First-principles data

We ran r2SCAN meta-GGA on VOsP in Pnma (no spin) and found that its calculated density is 11.45 g/cm³, its atomisation energy per atom is 5.94 eV per atom and its density of states at the Fermi level is 0.49 per eV per atom.

When LaTa2O6 in Cmmm is calculated with r2SCAN meta-GGA, the calculated density is 7.96 g/cm³, the energy relative to competing phases is 38 meV/atom, the atomisation energy per atom is 7.39 eV per atom and the density of states at the Fermi level is 0.29 per eV per atom.

When SrBe2N2 in I4/mcm is calculated with r2SCAN+rVV10, the calculated density is 3.78 g/cm³, the energy relative to competing phases is -121 meV/atom and the atomisation energy per atom is 5.13 eV per atom.

When sodium barium orthovanadate in P3 is calculated with r2SCAN+U, the calculated density is 4.29 g/cm³ and the energy relative to competing phases is 12 meV/atom.

We ran r2SCAN meta-GGA on YPtAs-type BaPtAs and found that its calculated density is 8.66 g/cm³, its energy relative to competing phases is 23 meV/atom, its atomisation energy per atom is 4.66 eV per atom and its density of states at the Fermi level is 0.56 per eV per atom.

When Ca4TiN4 in P-1 is calculated with DFT (PBE), the calculated density is 3.06 g/cm³, the energy relative to competing phases is -50 meV/atom and the atomisation energy per atom is 4.93 eV per atom.

We ran r2SCAN+U on NiFeO(PO4) in C2/c and found that its calculated density is 4.29 g/cm³.

We ran vdW-DF3-opt2 on Bi2ScGaO6 in R3 and found that its calculated density is 8.09 g/cm³ and its energy relative to competing phases is 18 meV/atom.

When NaMnCl4 in Fdd2 is calculated with r2SCAN meta-GGA, the calculated density is 2.52 g/cm³, the energy relative to competing phases is 26 meV/atom and the atomisation energy per atom is 3.16 eV per atom.

When Y2RhPt4Si3 in Ibam is calculated with r2SCAN meta-GGA, the calculated density is 10.94 g/cm³, the energy relative to competing phases is 14 meV/atom, the atomisation energy per atom is 6.21 eV per atom and the density of states at the Fermi level is 0.38 per eV per atom.

When RbSnBSe3 in Cm is calculated with r2SCAN+rVV10, the calculated density is 4.00 g/cm³, the energy relative to competing phases is 139 meV/atom and the atomisation energy per atom is 3.70 eV per atom.

When KNb3O4N2 in Cm (no spin) is calculated with r2SCAN+rVV10, the calculated density is 4.16 g/cm³ and the atomisation energy per atom is 6.24 eV per atom.

We ran DFT (PBE) on copper gallium disulfide in Pna21 and found that its calculated density is 4.27 g/cm³, its energy relative to competing phases is 7 meV/atom and its atomisation energy per atom is 3.65 eV per atom. Experimentally, CuGaS2 (chalcopyrite, I-42d) has a density of 4.35 g/cm³.

We ran r2SCAN+rVV10 on CsC8P in C2/m and found that its calculated density is 2.99 g/cm³, its energy relative to competing phases is 95 meV/atom and its atomisation energy per atom is 6.63 eV per atom.

We ran r2SCAN meta-GGA on LiNiSn in P63/mmc and found that its calculated density is 6.74 g/cm³, its energy relative to competing phases is 24 meV/atom, its atomisation energy per atom is 3.46 eV per atom and its density of states at the Fermi level is 0.36 per eV per atom.

We ran r2SCAN+rVV10 on BaPb2(CO3)2F2 in R-3m and found that its calculated density is 6.65 g/cm³, its energy relative to competing phases is -27 meV/atom and its atomisation energy per atom is 5.47 eV per atom.

We ran r2SCAN meta-GGA on Na2CuGaF7 in Imma and found that its calculated density is 3.82 g/cm³, its energy relative to competing phases is 14 meV/atom and its atomisation energy per atom is 4.04 eV per atom.

We ran DFT (PBE) on NaFeO3 in Fd-3m and found that its calculated density is 3.67 g/cm³, its energy relative to competing phases is 120 meV/atom, its atomisation energy per atom is 4.30 eV per atom and its density of states at the Fermi level is 0.08 per eV per atom.

We ran r2SCAN meta-GGA on CaU4O13 in P-1 (no spin) and found that its calculated density is 7.50 g/cm³ and its atomisation energy per atom is 6.63 eV per atom.

When CsRb4Au5 in I4/m is calculated with DFT (PBE), the calculated density is 5.22 g/cm³, the energy relative to competing phases is 15 meV/atom and the atomisation energy per atom is 2.17 eV per atom.

When CaNi(CO3)2 in R-3 is calculated with r2SCAN+U, the calculated density is 3.45 g/cm³ and the energy relative to competing phases is 3 meV/atom.

When MnFeO3 in C2 is calculated with PBE+U, the calculated density is 4.98 g/cm³. Experiment gives MnFeO3 (bixbyite, Ia-3) a density of 5.032 g/cm³ (X-ray).

We ran DFT (PBE) on MgTi6Al in P-6m2 and found that its calculated density is 4.05 g/cm³, its energy relative to competing phases is 77 meV/atom, its atomisation energy per atom is 4.64 eV per atom and its density of states at the Fermi level is 1.37 per eV per atom.

When FeRh3PdAl3 in R-3m is calculated with r2SCAN meta-GGA, the calculated density is 8.53 g/cm³, the atomisation energy per atom is 5.35 eV per atom and the density of states at the Fermi level is 0.483 per eV per atom.

When iron dioxide in I-42d is calculated with r2SCAN+U, the calculated density is 3.31 g/cm³ and the energy relative to competing phases is 449 meV/atom.

We ran r2SCAN meta-GGA on Na2ZnTiO4 in Pc and found that its calculated density is 3.38 g/cm³ and its atomisation energy per atom is 4.85 eV per atom.

We ran r2SCAN meta-GGA on CuU2AsN2 in P63/mmc and found that its calculated density is 10.53 g/cm³, its energy relative to competing phases is 175 meV/atom, its atomisation energy per atom is 5.68 eV per atom and its density of states at the Fermi level is 0.49 per eV per atom.

When wurtzite-derived BeCN2 is calculated with r2SCAN meta-GGA, the calculated density is 3.32 g/cm³, the energy relative to competing phases is 127 meV/atom and the atomisation energy per atom is 5.72 eV per atom.

We ran DFT (PBE) on CuVCl4 in I-4 and found that its calculated density is 2.42 g/cm³, its energy relative to competing phases is 48 meV/atom and its atomisation energy per atom is 3.41 eV per atom.

When SrV2O6 in Cmc21 (no spin) is calculated with r2SCAN+rVV10, the calculated density is 4.31 g/cm³ and the atomisation energy per atom is 6.04 eV per atom.

We ran DFT (PBE) on Cr2N in Pnnm (no spin) and found that its calculated density is 6.82 g/cm³, its atomisation energy per atom is 4.89 eV per atom and its density of states at the Fermi level is 1.05 per eV per atom. When Cr2N (hexagonal, P-31m) is measured, the density is 6.51 g/cm³ (theoretical density) and the cohesive energy is 4.78 eV per atom (atomization enthalpy at 298 K, thermochemical cycle).

When silicon pyrophosphate in P63/m is calculated with DFT (PBE), the calculated density is 2.79 g/cm³, the energy relative to competing phases is -23 meV/atom and the atomisation energy per atom is 5.61 eV per atom. In experiments on SiP2O7 (AIII, monoclinic, P21/c), the density is 3.046 g/cm³ (single crystal, X-ray density, X-ray diffraction).